DFT results

r2SCAN on r2SCAN+rVV10 geometries predicts that a free-standing (101) film of 5 cation layers cut from tetragonal (P42/nmc) Hf0.5Zr0.5O2 (indexed on a 3.6 × 3.6 × 5.2 Å cell, Hf and Zr in alternate planes, with 5 H2O taken up on each face per 45 Å² cell) (remark: not checked against measurements) has a formation energy relative to monoclinic P21/c bulk and gas-phase H2O at 0 K of -43.6 meV per cation and an E(parent bulk) − E(monoclinic P21/c bulk) of 114.1 meV per cation.
PBEsol on r2SCAN+rVV10 geometries gives a free-standing (100) film of 8 cation layers cut from tetragonal (P42/nmc) HfO2 (indexed on a 3.6 × 3.6 × 5.2 Å cell, with 2 H2O taken up on each face per 37 Å² cell) (remark: not checked against measurements) a formation energy relative to monoclinic P21/c bulk and gas-phase H2O at 0 K of 158.5 meV per cation and an E(parent bulk) − E(monoclinic P21/c bulk) of 134.8 meV per cation.
r2SCAN+rVV10 predicts that a freestanding ZrO2 membrane with (011) faces and 8 cation layers, derived from the centrosymmetric Pbcn polymorph (indexed in a 5.0 × 5.6 × 5.2 Å basis, double-sided H2O adsorption, 2 per side per 38 Å² cell) (remark: not checked against measurements; the Pbcn crystal isn't quite a minimum; it may have no barrier to the lower form; only metastable) has a formation energy relative to monoclinic P21/c bulk and gas-phase H2O at 0 K of 265.5 meV per cation and an E_rel with respect to the lowest minimum located for this film of 123 meV per cation.